First-principles data

substitutional molybdenum on an copper site in a-Cu<sub>50</sub>Ta<sub>50</sub>, mean across local environments, one per site by PBEsol on r²SCAN geometries (remark: not checked against measurements; a learned potential made the glass; only 1 site gave a value; sites were chosen for an easy hop of the host's atom) => E<sub>b</sub>(solute–V_Cu), neighbouring pair, positive for attraction -0.11 eV
Be on Cu's site in amorphous Cu50Ta50, mean over sites by PBEsol on r²SCAN geometries (remark: not checked against measurements; a learned potential made the glass; only 2 sites gave a value; sites were chosen for an easy hop of the host's atom) => E<sub>b</sub>(solute–V_Cu), neighbouring pair, positive for attraction 0.04 eV, barrier to jump into a neighbouring Cu vacancy 0.74 eV